{"compound": "Si(100)-p(2×2) (clean, buckled dimers)", "system": "band of the scissor of CH2 bonded to C and N (mixed with the antisymmetric deformation of CH3 bonded to C; antisymmetric deformation of CH3 bonded to N; 2 modes per cell) at the reacting site after the step Hf(NEtMe)4 → Hf(NEtMe)3* + NEtMe*, simulation cell of 1.2 nm²", "method": "r2SCAN+rVV10", "remark": "the product may have lower forms", "ω_harm (intensity-weighted mean) [cm^-1]": 1454, "harmonic freq. (deuterated, H → D) [cm^-1]": 1051}
{"compound": "alpha-quartz silicon(IV) oxide", "system": "N_O–B_Si pair, charge +1, C1 symmetry, local vibrational mode: the 2nd highest of 3", "method": "HSE06 at r2SCAN's lattice", "remark": "its lab check passed, but had no case like this; may lie within the host's longitudinal optical band", "ν_harm [cm^-1]": 1336}